Simulation summary

At the HISS level, CaAlAsO (space group P63mc, #186) shows a reciprocal of the direction-averaged inverse hole effective mass of 0.330 m_0.

At the HSE06+D3 level, B1 baria shows a reciprocal of the direction-averaged inverse hole effective mass of 0.935 m_0.

According to vdW-DF3-opt2, Cs3ClBr2 (space group P-3m1, #164) (remark: doubtful) has a reciprocal of the direction-averaged inverse hole effective mass of 2.132 m_0.

At the DFT (r2SCAN) level, In2AlGaSe6 (indium aluminum gallium selenide) (space group P1, #1) shows a reciprocal of the direction-averaged inverse hole effective mass of 0.454 m_0, a Hill-averaged shear modulus G_H of 17.25 GPa, a VRH-averaged elastic modulus E of 43.39 GPa, a mixing enthalpy with respect to Cc InGaSe3 and Cc InAlSe3 of 0.443 meV/atom, a Poisson's ratio (Voigt–Reuss–Hill average) of 0.258 and a polycrystalline longitudinal sound velocity of 3.308 km/s.

At the HISS level, a nanosheet of CoS2O6F2 (cobalt(II) fluorosulfate) (space group P-3, #147) (2 layers) shows a reciprocal of the direction-averaged inverse hole effective mass of 3.257 m_0 and a largest atomic spin magnetic moment of 2.749 μB.

According to rVV10, SnPt3S4Se4 (space group Cm, #8) (remark: doubtful: the gap is so narrow that the bands may be inverted) has a reciprocal of the direction-averaged inverse hole effective mass of 0.425 m_0.

According to DFT (PBEsol), Ba2Y2LiCuSe6 (space group Pm) has a reciprocal of the direction-averaged inverse hole effective mass of 0.753 m_0, a Hill-averaged shear modulus G_H of 27.45 GPa, a VRH-averaged elastic modulus E of 68.85 GPa, a maximum phonon frequency at Γ (simulation cell) of 392.1 cm⁻¹, a mixing enthalpy with respect to P21/m BaYCuSe3 and P21/m BaYLiSe3 of -3.974 meV/atom and a Poisson's ratio (Voigt–Reuss–Hill average) of 0.254.

According to rVV10, a nanosheet of PdSeO3 (palladium(II) selenite) (space group C2/m, #12) (1 layer) (remark: doubtful: the gap is so narrow that the bands may be inverted) has a reciprocal of the direction-averaged inverse hole effective mass of 1.246 m_0.

At the DFT (PBEsol) level, LaIn2ScO6 (space group P1) (remark: doubtful) shows a reciprocal of the direction-averaged inverse hole effective mass of 3.510 m_0.

According to hybrid DFT (HSE06), RbInS2 (rubidium indium sulfide) (space group R-3m, #166) (remark: doubtful) has a reciprocal of the direction-averaged inverse hole effective mass of 0.669 m_0.

According to DFT (r2SCAN), MgZn4S3Te2 (space group R3m) has a reciprocal of the direction-averaged inverse hole effective mass of 0.417 m_0.

According to DFT (PBEsol), Sr2CdTeO6 (space group C2/m) (remark: doubtful) has a reciprocal of the direction-averaged inverse hole effective mass of 1.367 m_0.

At the DFT-LDA level, a sheet of Po2Bi2S (space group R-3m) (1 layer) shows a reciprocal of the direction-averaged inverse hole effective mass of 0.307 m_0.

At the DFT (r2SCAN) level, MgZn4Se4Te (space group Cm, #8) (remark: doubtful) shows a reciprocal of the direction-averaged inverse hole effective mass of 0.345 m_0.

According to GAM, Ba2AuS2Br (space group R-3m, #166) (remark: doubtful) has a reciprocal of the direction-averaged inverse hole effective mass of 3.489 m_0.

At the DFT (PBEsol) level, CdSr2Ca2O5 (cadmium strontium calcium oxide) (space group Cm, #8) (remark: doubtful) shows a reciprocal of the direction-averaged inverse hole effective mass of 1.199 m_0.

At the TASK level, K2Au4AsPSe8 (space group P222, #16) shows a reciprocal of the direction-averaged inverse hole effective mass of 0.707 m_0.

At the DFT (r2SCAN) level, Cs3KTe2Cl8I4 (space group P-4m2, #115) shows a reciprocal of the direction-averaged inverse hole effective mass of 1.366 m_0 and a median optical transition energy of 4.980 eV.

At the r2SCAN+D3(BJ) level, a nanosheet of HfZrS2Se2 (space group Pm, #6) (1 layer) shows a reciprocal of the direction-averaged inverse hole effective mass of 0.227 m_0.

According to SCAN+rVV10, SrNiTeO6 (space group P312) has a reciprocal of the direction-averaged inverse hole effective mass of 3.529 m_0.

According to AM05, Ag2InGaSeTe3 (space group P1) (remark: doubtful: the gap is so narrow that the bands may be inverted) has a reciprocal of the direction-averaged inverse hole effective mass of 0.079 m_0.

According to r2SCAN+SOC, CaLaAgSe3 (calcium lanthanum silver selenide) (space group P21/m, #11) (remark: doubtful) has a reciprocal of the direction-averaged inverse hole effective mass of 0.920 m_0.

According to DFT (r2SCAN), MgMnBi2S4Cl2 (space group C2/m) (remark: not the ground state) has a reciprocal of the direction-averaged inverse hole effective mass of 0.858 m_0 and a largest atomic spin magnetic moment of 4.447 μB.

At the DFT (r2SCAN) level, Na2TeF6 (space group P312, #149) shows a reciprocal of the direction-averaged inverse hole effective mass of 2.950 m_0.

According to DFT (PBEsol), ZrSnGeSiO8 (space group Pm, #6) has a reciprocal of the direction-averaged inverse hole effective mass of 1.534 m_0, a Hill-averaged shear modulus G_H of 115.3 GPa, a VRH-averaged elastic modulus E of 295.9 GPa, a maximum phonon frequency at Γ (simulation cell) of 839.5 cm⁻¹, a Poisson's ratio (Voigt–Reuss–Hill average) of 0.283 and a polycrystalline longitudinal sound velocity of 8.126 km/s.

According to hybrid DFT (HSE06), KAg2VO4 (potassium silver vanadium oxide) (space group I-42m, #121) has a reciprocal of the direction-averaged inverse hole effective mass of 1.212 m_0.

According to DFT (r2SCAN), ZrNbNO3 (space group P21) has a reciprocal of the direction-averaged inverse hole effective mass of 1.688 m_0.

At the DFT (r2SCAN) level, Cu2ZnSiTe4 (space group P1, #1) shows a reciprocal of the direction-averaged inverse hole effective mass of 0.214 m_0.

According to DFT (r2SCAN), KGeO6I (space group P312, #149) (remark: doubtful) has a reciprocal of the direction-averaged inverse hole effective mass of 4.942 m_0.

At the optB88-vdW level, Ge4N4SO (space group Cm, #8) shows a reciprocal of the direction-averaged inverse hole effective mass of 2.078 m_0.

According to DFT (r2SCAN), Cd3Zn2S2Te3 (space group R3m, #160) has a reciprocal of the direction-averaged inverse hole effective mass of 0.262 m_0.

According to MVS, In10AlGaP12 (indium aluminum gallium phosphide) (space group Cm, #8) has a reciprocal of the direction-averaged inverse hole effective mass of 0.271 m_0.